Calculated properties

## ordered Zr$_{0.2}$Ti$_{0.8}$ (space group C2/m)
HSE12 results
DOS within ~0.4 eV of E$_{F}$: 0.859 states/eV per atom

## RuRhGa$_{2}$ (space group P4/mmm), rhodium-site gold ($\mathrm{Au_{Rh}}$), 1-in-8 replacement
r2SCAN results
DOS within ~0.4 eV of E$_{F}$: 0.300 states/eV per atom

## Mg6Ag2Ga (space group P-3m1), neutral Mg vacancy (next to 3 Ag, 1 Ga and 10 Mg), 36-atom cell
PBEsol results
DOS within ~0.4 eV of E$_{F}$: 0.315 states/eV per atom

## AgGa2Se4 (space group P-42m), neutral Ga vacancy, 28-atom cell
HSE06 results
DOS within ~0.4 eV of E$_{F}$: 0.285 states/eV per atom